Q: What does PW6B95-D3(BJ)//ωB97X-D3(BJ) give for the encounter complex of the gas-phase protolysis MoOCl3 + HN(CH3)2 → MoO(N(CH3)2)Cl2 + HCl (doublet) (remark: not checked against measurements)?
A: The H − H(separated reactants) at 298 K is -143.2 kJ mol⁻¹.

Task: estimate the r²SCAN-D4//ωB97X-D3(BJ) result for the product complex of the gas-phase ligand exchange Mo(CH2CHCH2)4 + BH3 → MoH(CH2CHCH2)3 + BH2CH2CHCH2 (singlet) (remark: not checked against measurements).
Answer: H − H(separated reactants) at 298 K -126.3 kJ mol⁻¹

Q: What does PBE0-D3(BJ)//ωB97X-D3(BJ) give for an intermediate species in the gas-phase formation of W(GeH2F)F5 from WF6 and GeH2 via insertion (singlet, with both the old and the new bonds) (remark: not checked against measurements)?
A: The H − H(separated reactants) at 298 K is -63.0 kJ mol⁻¹.

Q: What does PW6B95-D3(BJ)//ωB97X-D3(BJ) give for an intermediate of the gas-phase ligand exchange ScBr3 + SiH2Cl2 → ScHBr2 + SiHBrCl2 (singlet, with both the old and the new bonds) (remark: not checked against measurements)?
A: The H − H(separated reactants) at 298 K is 35.0 kJ mol⁻¹.